Computed values

crystal	theory	reactant Se-F distance to the leaving group [Å]	sum of Wiberg-Mayer bond orders to the leaving ligand	k$_{rel}$ (relaxed force constant) of the bond undergoing dissociation [N/m]	Bader fragment charge of the leaving ligand before dissociation [e]	electronic bond dissociation energy without fragment relaxation [kJ mol⁻¹]
the gas-phase reaction SeMeF → SeMe + F	PBE0-D3(BJ)	1.761	0.74	399	-0.63	348